gallium zinc oxide (amorphous, 2 Ga per 1 Zn), Zn atom (bonded to 4 O at 1.97 to 1.98 Å), defect-free, melt-quenched sample 8 | HSE06 on r2SCAN geometries (remark: such values missed their lab check; a learned potential made the glass) | quadrupole coupling C_Q of ⁶⁷Zn -9.6 MHz
indium zinc oxide (amorphous, 1 In per 1 Zn), Zn atom (bonded to 4 O; 3.93 Å from the defect) at interstitial H (charge -1; as a hydroxyl; nearest metals Zn at 2.5 Å, In at 2.6 Å, In at 2.8 Å, Zn at 2.8 Å and In at 3.5 Å) | LAK on r2SCAN geometries (remark: such values missed their lab check; a learned potential made the glass; it may ionize in a larger cell; metals trap two of the electrons, and in HSE06 such forms are almost never as stable as charge +1; includes a lasting rearrangement of the glass) | quadrupole coupling C_Q of ⁶⁷Zn 21.0 MHz
indium zinc oxide (amorphous, 1 In per 2 Zn), Zn atom (bonded to 3 O; to 4 O without the defect; 1.63 Å from the defect) at an O vacancy (charge 0; the missing O was bonded to 2 In and 1 Zn; nearest metals Zn at 1.6 Å, In at 1.7 Å, In at 1.8 Å, In at 3.3 Å and Zn at 3.6 Å) | DFT (r2SCAN) (remark: such values missed their lab check; a learned potential made the glass) | quadrupole coupling C_Q of ⁶⁷Zn -10.1 MHz | field-gradient asymmetry η 0.64
a-InGaZnO (In:Ga:Zn = 1:1:2), Zn atom (bonded to 3 O; to 4 O without the defect; 2.68 Å from the defect) at an O vacancy (charge 0; the missing O was bonded to 1 In, 1 Ga and 2 Zn; nearest metals Ga at 1.6 Å, In at 1.6 Å, Zn at 2.7 Å, Zn at 2.9 Å and Ga at 3.1 Å) | DFT (r2SCAN) (remark: such values missed their lab check; a learned potential made the glass) | quadrupole coupling C_Q of ⁶⁷Zn 54.7 MHz | field-gradient asymmetry η 0.55